DFT results

At the DFT-HSE06 level, Cs2PtH4 [P4_2/mnm, #136] shows an optical dielectric constant of 2.75, an index of refraction of 1.66, a double refraction of 0.015, a below-gap reflectance of 0.061 and an αel of 14.8 Å³ per formula unit.
At the DFT-HSE06 level, SrVHO2 [P4/mmm] shows an optical dielectric constant of 4.99, an index of refraction of 2.23, a double refraction of 0.018, a below-gap reflectance of 0.145 and an αel of 7.70 Å³ per formula unit.
According to DFT-HSE06, SrN [C2/m] has an optical dielectric constant of 6.75, an index of refraction of 2.60, a double refraction of 0.515, a below-gap reflectance of 0.197 and an αel of 6.71 Å³ per formula unit.
At the DFT-r2SCAN level, anti-bixbyite Mg3As2 shows an optical dielectric constant of 7.08, an ionic dielectric constant of 4.57, an index of refraction of 2.66, a double refraction of 0.000, a below-gap reflectance of 0.206 and an αel of 18.9 Å³ per formula unit.